Simulation summary

compound & symmetry & system & theory & result \\
\hline
wurtzite GaN & P63mc & As on N's site next to Mn on Ga's site, charge 0, spin 2, about C3v symmetry, nucleus: Ga with 4 N at 1.92 to 1.99 Å, 2.8 Å from the atom with the most spin, mean of 3 alike & r2SCAN on HSE06 geometries & e²qQ/h for ⁶⁹Ga 10.4 MHz; net unpaired spin inside the atomic Voronoi polyhedron 0.003 electrons \\
monoclinic Ga2O3 & - & Li-Ca pair (LiGa–CaGa), charge 0, spin 1/2, on the Ga site with 4 O at a mean 1.84 Å and the Ga site with 6 O at a mean 2.00 Å, about C1 symmetry, nucleus: Ga with 4 O at 1.79 to 2.00 Å, 2.77 Å from the atom with the most spin & HSE06 hybrid DFT & e²qQ/h for ⁶⁹Ga 59.2 MHz; quadrupole asymmetry parameter 0.73; net unpaired spin inside the atomic Voronoi polyhedron -0.002 electrons; net s-electron spin within the atom's projector augmented-wave sphere -0.002 electrons; Np↑ − Np↓ in the atom's PAW sphere -0.003 electrons; Nd↑ − Nd↓ in the atom's PAW sphere 0.002 electrons \\